Calculated properties

| crystal | symmetry | functional | result |
|---|---|---|---|
| Na6CoSe4 | P6_3mc | r²SCAN shifted to the HSE06 gap | onset of direct absorption at 1 per μm 2.85 eV; calculated onset above band gap 0.01 eV; onset of direct absorption at 10 per μm 3.02 eV; direct absorption at 589 nm 0.00 per μm; efficiency of an ideal solar cell 0.5 μm thick by direct absorption 6.3 % |
| Sn5SeS4 | I4/mmm | r²SCAN+rVV10 | nearest neighbours (Sn–S) 2.85 Å; nearest neighbours (Sn–Se) 2.91 Å |
| NaFeP2O6F2 | P2_1/c | r²SCAN+U | elastic constant (C44) 20.4 GPa; elastic constant (C55) 22.5 GPa; elastic constant (C66) 23.1 GPa; elastic constant (C15) 3.0 GPa; elastic constant (C25) 7.8 GPa; elastic constant (C35) -4.4 GPa |
| CsLuNb6Cl18 | P-31c | r2SCAN | nearest neighbours (Nb–Cl) 2.45 Å; nearest neighbours (Lu–Cl) 2.61 Å; nearest neighbours (Cs–Cl) 3.85 Å |